crystal; symmetry; system; theory; remark; result
CoCuAl; I4mm; (110) face, 10.0 Å thick layer; LDA; doubtful: it includes the strain energy of another functional's geometry; surface energy per unit area 2.15 J m⁻²
hafnium zirconate; Cmmm; (100) face, 10.2 Å thick layer; GGA-PBEsol; -; surface energy per unit area 1.22 J m⁻²
Bi2SSeTe; R3m; -; HSE06@PBE; -; calculated lowest direct band-gap energy E_dir 1.286 eV
LaFeSi; P4/nmm; Ni substituting for Fe, 1 in 8; GGA-PBE; -; DOS near EF (about ±0.4 eV) 0.793 states/eV per atom
HfZrSi2O8; I-4m2; neutral vacancy on the Si sublattice (site 1 of 2), 36 atoms per supercell, pure elements as reference; GGA-PBEsol; -; formation energy E_f 15.24 eV
Heusler ZrCu2Al; Fm-3m; (110) surface, 6.6 Å film; SevenNet-l3i5 (machine-learned potential); -; surface energy per unit area 1.55 J m⁻²
pyrite-type silicon diphosphide; -; neutral B interstitial defect, 24-atom simulation cell, P-rich chemical potentials; vdW-DF-cx; doubtful: it includes the strain energy of another functional's geometry; formation energy E_f 1.63 eV
Ti2OS2; P-6m2; (11-20) face, 8.4 Å thick layer; GGA-PBE; -; work function Φ 4.23 eV
ThTe2I2; C2/m; two-dimensional (2D) nanosheet, number of layers: 1; r2SCAN+D3(BJ); -; valence band maximum below the vacuum level 5.73 eV
SnHfO3; R-3; -; rev-vdW-DF2; -; hole effective mass mh* harmonically averaged over directions 0.578 m_0
orthorhombic barium lead oxide; -; neutral vacancy on the O sublattice (5-fold site), 30 atoms per supercell, pure elements as reference; SevenNet-l3i5 (machine-learned potential); -; formation energy E_f 1.25 eV
LaPdPt4; Cmmm; -; GGA-PBE; -; DOS near EF (about ±0.4 eV) 0.678 states/eV per atom
CuCrBr4; P2/m; -; vdW-DF-cx; -; "DOS near EF (about ±0.4 eV) 0.665 states/eV per atom; degree of spin polarisation around EF 62.47 %; highest spin moment of any atom 3.105 μB"
6R-tantalum(IV) selenide; -; two-dimensional (2D) nanosheet, 4-layer stack; PBE+D3(BJ); -; DOS near EF (about ±0.2 eV) 0.645 states/eV per atom
Cs3La3Si2I4; Cc; Ba substituting for La (site 1 of 3), 1 in 6; PET-OMat-S (machine-learned potential); -; substitution energy -0.14 eV
LuInTa2O8; P2; -; optB88-vdW; doubtful; hole effective mass mh* harmonically averaged over directions 1.757 m_0
GeSi2N4; P21/m; (010) face, 5.9 Å thick layer; PET-OMAD-S (machine-learned potential); -; surface energy per unit area 2.47 J m⁻²
Hf3Ru2; P-3; Fe substituting for Ru (8-fold site), 1 in 12; GGA-PBE; -; DOS near EF (about ±0.4 eV) 0.846 states/eV per atom
chalcopyrite AgGaS2; I-42d; (110) surface, 10.0 Å film; GGA-PBEsol; -; CBM depth below vacuum 4.39 eV
SnGeS3Se; P1; Br substituting for S (site 1 of 3), 1 in 18; LDA; -; "calculated largest gap near EF 0.666 eV; calculated highest occupied to lowest unoccupied eigenvalue gap 0.208 eV"
Cd2HgS3; P3m1; Cu substitutional on Hg, 1-in-4 replacement; HSE; -; "calculated largest gap near EF 1.202 eV; calculated highest occupied to lowest unoccupied eigenvalue gap 0.000 eV"
W4Se5S3; Cm; Bi substitutional on S (site 1 of 3), 1-in-6 replacement; PBE+D3(BJ); doubtful: the moment doesn't fit the electron count, so bands are partly filled on this k-mesh; "total spin magnetic moment of the cell 0.748 μB; highest spin moment of any atom 0.086 μB"
In3GaO6; R3; Ge substitutional on Ga, 1-in-4 replacement; GGA-PBE; -; substitution energy 1.03 eV
In2Ga2AsN3; Pm; -; PET-MAD-S 1.6 (machine-learned potential); -; compression modulus 119 GPa